r2SCAN on r2SCAN+rVV10 geometries predicts that a surface O atom (bonded to 2 Hf, and to Ga of the adsorbate; 0.7 Å below the adsorbate-free surface's top heavy atom) beside the adsorbed product of the step O-GaEt2* + H2O → O-GaEt(OH)* + C2H6 (earlier: GaEt3 binds at O-H and loses Et as C2H6) on hydroxyl-covered monoclinic HfO2(-111) with OH densities of 2.3 nm⁻² (terminal) and 2.3 nm⁻² (bridging) (surface coverage 0.76 nm⁻²) (remark: the product may have lower forms) has a Bader atomic charge q(O) in the electronic ground state of -1.29 e and a Bader charge on core-ionised O, counting the hole's positive charge of -0.77 e. r2SCAN on HSE06 geometries predicts that the germanium-magnesium pair (Ge_{Si}–Mg_{Si}) in alpha-quartz O2Si (charge -1, spin 1/2, about C1 symmetry, nucleus: O with 1 Si at 1.61 Å and 1 Mg at 1.92 Å, 2.57 Å from the atom with the most spin) (remark: HSE06, which gave the structure, may spread the hole too far) has an electric quadrupole interaction constant eQV_zz/h of O-17 of -5.73 MHz and a spin-up minus spin-down electron count in the atom's Voronoi cell of 0.386 electrons.